Calculated properties

LaI2Cl (P21/m) / r2SCAN+rVV10 / compression modulus: 31 GPa
rhombohedral Mn1 O2 V1 (R-3m) / r2SCAN+U / compression modulus: 173 GPa
cubic Co1 Ge2 (Fm-3m) / r2SCAN / compression modulus: 140 GPa
tetragonal Co1 Sn1 W2 (I4/mmm) / r2SCAN / compression modulus: 151 GPa